Simulation summary

[DFT-LDA] Ga₃Ir₄Ge in P4/mmm: density of states within about 0.2 eV of the Fermi level = 0.617 states/eV per atom
[DFT-LDA] InAg₂ in C2/c: density of states within about 0.2 eV of the Fermi level = 0.296 states/eV per atom
[HSE06 hybrid DFT] AlCuNiTi in F4̄3m, P = 8 GPa: density of states within about 0.2 eV of the Fermi level = 0.308 states/eV per atom, mean Fermi velocity = 4.379 10⁵ m/s
[MS2] Ru, uniaxially strained by +2% along [11̄00], zero transverse strain: density of states within about 0.2 eV of the Fermi level = 0.809 states/eV per atom, mean Fermi velocity = 6.395 10⁵ m/s
[DFT (PBEsol)] ordered LaAl₀.₂₅Ga₀.₇₅ in Cm, biaxial ε_∥ = -1%, (001) plane: density of states within about 0.2 eV of the Fermi level = 0.964 states/eV per atom, energy relative to the unstrained cell = 1.370 meV/atom, mean in-plane stress, positive in tension = -0.904 GPa
[TM] rock-salt SnSb in Fm3̄m: density of states within about 0.2 eV of the Fermi level = 0.410 states/eV per atom, mean Fermi velocity = 13.95 10⁵ m/s
[HISS] Ag₃Pd₅ in Cmmm, uniaxially strained by +0.8% along [010]: density of states within about 0.2 eV of the Fermi level = 0.386 states/eV per atom, energy relative to the unstrained cell = 0.243 meV/atom, uniaxial stress, positive in tension = 0.766 GPa
[HSE06 hybrid DFT] Pt₅W in R32: density of states within about 0.2 eV of the Fermi level = 0.607 states/eV per atom
[r2SCAN meta-GGA] Al2TaC3 in P-3m1, on the lattice of Zr2TaC3: density of states within about 0.2 eV of the Fermi level = 0.287 states/eV per atom
[r2SCAN meta-GGA] SrMgAg2In2 in P-3m1: density of states within about 0.2 eV of the Fermi level = 0.395 states/eV per atom, Drude plasma energy (mean over directions) = 5.259 eV, Drude plasma energy (in the basal plane) = 6.067 eV, Drude plasma energy (along c) = 3.057 eV, resistivity times mean free path, ρλ (mean over directions) = 15.30 10⁻¹⁶ Ω m², resistivity times mean free path, ρλ (in the basal plane) = 12.07 10⁻¹⁶ Ω m²
[r2SCAN meta-GGA] α-ThSi2-type LaSi₂: density of states within about 0.2 eV of the Fermi level = 0.428 states/eV per atom
[r²SCAN+SOC] Rh₃TaTi₂ in P4/mmm: density of states within about 0.2 eV of the Fermi level = 0.963 states/eV per atom
[OFR2] HfZr₂C₂N in P3̄m1, at the lattice parameters of Zr₂NbC₂N: density of states within about 0.2 eV of the Fermi level = 0.172 states/eV per atom
[BEEF-vdW] IrLiIn2 in Fm-3m, on the lattice of IrRhIn2: density of states within about 0.2 eV of the Fermi level = 0.375 states/eV per atom, mean Fermi velocity = 8.804 10⁵ m/s
[PBEsol+SOC] Fe₂BaSbAs in I4mm: density of states within about 0.2 eV of the Fermi level = 0.775 states/eV per atom
[HSE06 hybrid DFT] Ag₃ScLa₂ in P4/mmm, at the lattice parameters of Ca₂ScAg₃: density of states within about 0.2 eV of the Fermi level = 0.669 states/eV per atom
[PBEsol+U] GaCoF₆ in R3̄: density of states within about 0.2 eV of the Fermi level = 0.619 states/eV per atom, spin polarisation near the Fermi level = -100 %, largest spin moment on one atom = 3.241 μB
[TM] In₄NP₂Sb in P3m1: density of states within about 0.2 eV of the Fermi level = 0.123 states/eV per atom
[DFT-LDA] Pt3Ni2Au in P4/mmm, at 2.5 GPa: density of states within about 0.2 eV of the Fermi level = 1.504 states/eV per atom, spin polarisation near the Fermi level = -20.54 %, largest spin moment on one atom = 0.476 μB
[BLYP] Al₂Pt₂LaSc in P3̄m1, P = 8 GPa: density of states within about 0.2 eV of the Fermi level = 0.679 states/eV per atom
[r2SCAN meta-GGA] Al₂CuPtAg₂ in C2: density of states within about 0.2 eV of the Fermi level = 0.335 states/eV per atom
[DFT (PBEsol)] RhV in Cmmm, uniaxially strained by +0.8% along [001]: density of states within about 0.2 eV of the Fermi level = 0.822 states/eV per atom, mean Fermi velocity = 2.661 10⁵ m/s, energy relative to the unstrained cell = 0.835 meV/atom, uniaxial stress, positive in tension = 2.680 GPa
[WC] SnHf₂Mg in P4/mmm: density of states within about 0.2 eV of the Fermi level = 0.795 states/eV per atom, mean Fermi velocity = 4.296 10⁵ m/s
[PBEsol+SOC] Co₂LiSi in Fm3̄m: density of states within about 0.2 eV of the Fermi level = 0.599 states/eV per atom